DFT results

At the MACE-MPA-0 (machine-learned potential) level, TiSiC2 [P3m1, #156] shows a lowest Γ-point phonon frequency excluding acoustic modes (imaginary reported as negative) of 188.2 cm⁻¹. At the GGA-PBE level, ScAlO3 [R-3c] shows a lowest Γ-point phonon frequency excluding acoustic modes (imaginary reported as negative) of -203.7 cm⁻¹. At the GGA-PBE level, WTa [Cmmm, #65] shows a lowest Γ-point phonon frequency excluding acoustic modes (imaginary reported as negative) of 137.2 cm⁻¹. At the PET-OMat-S (machine-learned potential) level, RhNiAl2 [P4/mmm] (-1.2% biaxial strain in the (001) plane) shows a lowest Γ-point phonon frequency excluding acoustic modes (imaginary reported as negative) of 145.9 cm⁻¹. At the LDA level, CdSrO2 [R-3m, #166] shows a lowest Γ-point phonon frequency excluding acoustic modes (imaginary reported as negative) of 106.0 cm⁻¹, a mean clamped-ion dielectric constant of 4.839, a zero-frequency electronic refractive index (directional average) of 2.200 and a double refraction (ne − no) of -0.080. At the BLYP level, AlB2-type VB2 [P6/mmm, #191] (-3% biaxial (0001) strain at constant perpendicular cell length) shows a lowest Γ-point phonon frequency excluding acoustic modes (imaginary reported as negative) of 457.0 cm⁻¹. At the PBE+D3(BJ) level, PtS2 [P-3m1, #164] (+2% equibiaxial strain in (0001)) shows a lowest Γ-point phonon frequency excluding acoustic modes (imaginary reported as negative) of 279.4 cm⁻¹. According to SevenNet-l3i5 (machine-learned potential), NbSnSr2O6 [P4/mmm, #123] has a lowest Γ-point phonon frequency excluding acoustic modes (imaginary reported as negative) of 44.22 cm⁻¹. According to SevenNet-l3i5 (machine-learned potential), TaPb2ScO6 [Amm2, #38] has a lowest Γ-point phonon frequency excluding acoustic modes (imaginary reported as negative) of 41.50 cm⁻¹. At the non-SCC DFTB (tight binding) level, coesite (SiO2) shows a lowest Γ-point phonon frequency excluding acoustic modes (imaginary reported as negative) of 76.04 cm⁻¹. At the GFN1-xTB (tight binding) level, ordered TiS1.5Se0.5 [P3m1, #156] (remark: doubtful: it relaxed to a cell whose proportions differ from the given one's by over 8%) shows a lowest Γ-point phonon frequency excluding acoustic modes (imaginary reported as negative) of -31.97 cm⁻¹. According to PET-OMAD-S (machine-learned potential), SiC [Amm2, #38] (+1% equibiaxial strain in (001)) has a lowest Γ-point phonon frequency excluding acoustic modes (imaginary reported as negative) of 175.3 cm⁻¹. According to GGA-PBE, InAlSb2 [P3m1] (+2.4% biaxial strain in the (0001) plane) has a lowest Γ-point phonon frequency excluding acoustic modes (imaginary reported as negative) of 36.02 cm⁻¹. According to GGA-PBEsol, InB2N3 [Cmc21, #36] (+1.5% biaxial (100) strain at constant perpendicular cell length) has a lowest Γ-point phonon frequency excluding acoustic modes (imaginary reported as negative) of 88.59 cm⁻¹. At the GGA-PBE level, Rb5Cl4I [P4/mmm] (at 0.5 GPa) shows a lowest Γ-point phonon frequency excluding acoustic modes (imaginary reported as negative) of -35.90 cm⁻¹. According to SevenNet-0+D3(BJ) (machine-learned potential), PtHfS4 [P2/m, #10] (+1.5% biaxial (100) strain at constant perpendicular cell length) has a lowest Γ-point phonon frequency excluding acoustic modes (imaginary reported as negative) of 42.56 cm⁻¹. According to PET-OMat-S+D3(BJ) (machine-learned potential), C [Fd-3m, #227] (+1% equibiaxial strain in (110)) has a lowest Γ-point phonon frequency excluding acoustic modes (imaginary reported as negative) of 1226 cm⁻¹. At the PET-OMAD-S (machine-learned potential) level, SnGaLu [Imma, #74] shows a lowest Γ-point phonon frequency excluding acoustic modes (imaginary reported as negative) of -57.43 cm⁻¹. According to r²SCAN, Cu2CN2 [I4/mmm, #139] (-1.5% equibiaxial strain in (100)) has a lowest Γ-point phonon frequency excluding acoustic modes (imaginary reported as negative) of 61.39 cm⁻¹. At the GFN1-xTB (tight binding) level, ordered Si0.5Ge0.25Sn0.25 [Pmm2, #25] (+2% equibiaxial strain in (001)) shows a lowest Γ-point phonon frequency excluding acoustic modes (imaginary reported as negative) of 62.14 cm⁻¹. According to rev-vdW-DF2, 1T-TiTe2 [P-3m1, #164] has a lowest Γ-point phonon frequency excluding acoustic modes (imaginary reported as negative) of 98.94 cm⁻¹. According to GGA-PBE, zinc-blende SiGe [F-43m] (-0.8% biaxial strain in the (110) plane) has a lowest Γ-point phonon frequency excluding acoustic modes (imaginary reported as negative) of 400.3 cm⁻¹. At the WC level, ZrN [P63/mmc, #194] (-4.5% equibiaxial strain in (0001)) shows a lowest Γ-point phonon frequency excluding acoustic modes (imaginary reported as negative) of 196.1 cm⁻¹. According to SevenNet-l3i5+D3(BJ) (machine-learned potential), WSSe [R3m] (+1.5% biaxial strain in the (0001) plane, other dimensions held) has a lowest Γ-point phonon frequency excluding acoustic modes (imaginary reported as negative) of 160.4 cm⁻¹. According to PBE+D3(BJ), Mo3WS5Se3 [Pm, #6] (shear strain of +6.75% between the [010] and [001] directions) has a lowest Γ-point phonon frequency excluding acoustic modes (imaginary reported as negative) of 20.43 cm⁻¹. As measured, unstrained AlCl3 (C2/m) has a refractive index of 1.56 (at 589 nm). According to PBE+D3(BJ), AlCl3 [C2/m, #12] (+1.5% equibiaxial strain in (001)) has a lowest Γ-point phonon frequency excluding acoustic modes (imaginary reported as negative) of 109.2 cm⁻¹, a mean clamped-ion dielectric constant of 3.065 and a zero-frequency electronic refractive index (directional average) of 1.751. According to GGA-PBEsol, AlIn2PSb2 [I-4m2, #119] has a lowest Γ-point phonon frequency excluding acoustic modes (imaginary reported as negative) of 46.17 cm⁻¹. According to PET-OMat-S (machine-learned potential), AlTi [P-6m2, #187] (+1.6% biaxial (11-20) strain at constant perpendicular cell length) has a lowest Γ-point phonon frequency excluding acoustic modes (imaginary reported as negative) of 158.3 cm⁻¹. At the GGA-PBEsol level, MoCSi [I4mm, #107] (-1.6% equibiaxial strain in (001)) shows a lowest Γ-point phonon frequency excluding acoustic modes (imaginary reported as negative) of 80.84 cm⁻¹. At the SevenNet-l3i5 (machine-learned potential) level, ordered WGe0.5Si1.5 [Pm, #6] shows a lowest Γ-point phonon frequency excluding acoustic modes (imaginary reported as negative) of 65.72 cm⁻¹. According to GGA-PBEsol, Pt2BeAg [Fm-3m] has a lowest Γ-point phonon frequency excluding acoustic modes (imaginary reported as negative) of 116.7 cm⁻¹. At the MEAM (force field) level, NiCo7Fe2 [P3m1, #156] shows a lowest Γ-point phonon frequency excluding acoustic modes (imaginary reported as negative) of 45.93 cm⁻¹.